Formula; Space group; Functional; Result
K₃Y₂PuSe₆; C2/m; r2SCAN+rVV10; "avg. Bader charge (K) 0.80 e; avg. Bader charge (Y) 1.98 e; avg. Bader charge (Pu) 1.75 e; avg. Bader charge (Se) -1.35 e"
Fr₂NaAmCl₆; Fm3̄m; r2SCAN+rVV10; "electron occupation of the 6d subshell per americium atom 1.9; electron occupation of the 5f subshell per americium atom 6.3; americium 5f band centre (filled states only, valence band top at zero) -0.64 eV; electron occupation of the 3p subshell per chlorine atom 5.5; chlorine 3p band centre (filled states only, valence band top at zero) -2.54 eV"